First-principles data

[r²SCAN] Th2Al (space group I4/mcm): W_adh with Al(111) (DFT, r²SCAN) = 1.89 J/m², r²SCAN-calculated excess energy per unit area of the interface with Al(111) = 0.32 J/m², Wad/W_coh with Al(111) (r2SCAN) = 1.001
[r²SCAN] C49 TiSi2 (space group Cmcm): W_adh with Al(111) (DFT, r²SCAN) = 1.92 J/m², r²SCAN-calculated excess energy per unit area of the interface with Al(111) = 0.66 J/m², Wad/W_coh with Al(111) (r2SCAN) = 1.02
[r²SCAN] SiTa₂ (space group I4/mcm): W_adh with Al(111) (DFT, r²SCAN) = 3.77 J/m²
[r²SCAN] GaN₂Ti₃ (space group P6₃/mmc), partner: Al(111), face: (0 0 1): W_adh with Al(111) (DFT, r²SCAN) = 4.24 J/m²
[r²SCAN] C₂Hf₃S (space group P6₃/mmc): W_adh with Al(111) (DFT, r²SCAN) = 0.74 J/m²